Computed values

formula & space group & case & method & remark & result \\
\hline
half-Heusler CoNbSb & F-43m & on the lattice of CoZnSb & HISS & - & spin polarization near the Fermi level 98.53 %; max. atomic spin moment m$_s$ 0.855 Bohr magnetons \\
rock salt tin antimonide & Fm$\bar{3}$m & - & HSE06 & - & DOS within ~0.4 eV of E$_F$ 0.332 states/eV per atom \\
LuNbAl$_4$ & F$\bar{4}$3m & - & rSCAN & - & cell volume per atom 17.3 Å3/atom \\
GaAl4As4Sb & I-4m2 & - & PBEsol & - & effective mass of electrons 0.11 mₑ \\
Pb2Fe2OS2F2 & I4/mmm & -1% biaxial strain in the (001) plane & LDA & - & magnetization M 0.79 μ_B/atom \\
Cd2SiGePAs3 & P1 & - & PBE0 & - & calculated bandgap 1.85 eV \\
Ba2ZnP2 & Ibam & - & PBEsol & - & highest Γ-point phonon frequency of the simulation cell 271.6 cm^-1 \\
In5Ga2Sb7 & I-4m2 & - & AK13 & doubtful: the gap is so narrow that the bands may be inverted & effective mass of electrons 0.02 mₑ \\
TaTi$_3$Mo$_4$ & Pmmm & - & HSE06 & - & calculated bandgap 0.00 eV \\
Zr$_2$Ti$_2$PbSn & I4mm & - & WC & - & DOS within ~0.2 eV of E$_F$ 1.150 states/eV per atom \\
TiZrSnS$_6$ & Cm & -1.6% biaxial strain parallel to (001) & r²SCAN+D3(BJ) & without LO-TO splitting & top zone-centre optical mode 367 cm^-1 \\
In$_3$Ga$_2$P$_2$Sb$_3$ & C2 & +0.8% biaxial strain parallel to (010) & r2SCAN & - & a-axis lattice constant 13.76 Å; b-axis lattice constant 6.083 Å; length of lattice vector c 9.685 Å; mass per unit volume 5.253 g/cm³; mean distance to the closest neighbouring atom 2.523 Å; shortest Sb–neighbor distance in the first coordination shell 2.653 Å \\
RuNiCuAl$_2$ & I4mm & uniaxial [110] strain of -1.2% & PBEsol & - & DOS within ~0.2 eV of E$_F$ 0.435 states/eV per atom; directionally averaged bare plasma frequency 5.151 eV; direction-averaged resistivity scaling figure of merit (ρ$_{0λ}$) 10.40 10⁻¹⁶ Ω m²; strain energy 1.387 meV per atom; stress along the uniaxial loading direction (positive for tension) -3.088 GPa \\
In2GaBBi2Sb2 & Pmm2 & - & HSE06 & - & DOS within ~0.2 eV of E$_F$ 0.042 states/eV per atom \\
Pt$_2$AgIn & P4/mmm & - & PBEsol & - & B$_0$ 185 GPa \\
HfZrSi2O8 & I-4m2 & - & PBEsol & - & highest Γ-point phonon frequency of the simulation cell 1000 cm^-1 \\